Simulation summary

DFT-HSE06 gives TiGe₂O₆ in C2/c a theoretical band gap of 5.13 eV.